Simulation summary

According to r2SCAN+D4, SbAsTe3 (space group R3m) has a density of 6.26 g/cm3 and an energy above the convex hull of competing phases of 16 meV atom⁻¹.

According to r2SCAN, RbPbF3 (space group Pna21) has a density of 5.67 g/cm3 and an atomization energy per atom of 3.93 eV per atom.

According to r2SCAN, PtSnSb (space group P2₁3, #198) has a density of 10.39 g/cm3, an energy above the convex hull of competing phases of 75 meV atom⁻¹, an atomization energy per atom of 4.24 eV per atom and a density of states at the Fermi level of 0.64 per eV per atom.

According to r2SCAN+rVV10, AuSiP (space group R3m, #160) has a density of 7.07 g/cm3, an energy above the convex hull of competing phases of -92 meV atom⁻¹ and an atomization energy per atom of 4.27 eV per atom.

According to r2SCAN+U, Pb₆Mn₆O₁₉ (space group R3̄m, #166) has a density of 7.79 g/cm3 and a density of states at the Fermi level of 0.187 per eV per atom.

At the r2SCAN+U level, Li₄CoSnO₆ (space group C2, #5) shows a density of 4.64 g/cm3 and an energy above the convex hull of competing phases of 19 meV atom⁻¹.

At the r2SCAN+U+rVV10 level, Mn₃W₂Br₁₂ (space group C2/m, #12) shows a density of 4.97 g/cm3.

Measurements on PtTe2 (P-3m1) find a density of 10.16 g/cm³ (moncheite). At the r2SCAN+rVV10 level, PtTe₂ (space group P3̄m1, #164) shows a density of 9.97 g/cm3, an atomization energy per atom of 4.14 eV per atom and a density of states at the Fermi level of 0.403 per eV per atom.